rearranged bare β-Ga$_{2}$O$_{3}$(010) after HF adsorption to a coverage of 10.2 nm⁻², 1.37 nm² cell by r²SCAN+rVV10 (remark: a rebuilt layer, which a real surface needn't reach; from a provisional projection) -> pre-modification mean ICOHP of the back bonds to Ga that survive, at surface O that becomes bonded to 1 added H -5.68 eV, average O-Ga back-bond ICOHP after surface modification (unbroken bonds, surface O with 1 added H) -5.28 eV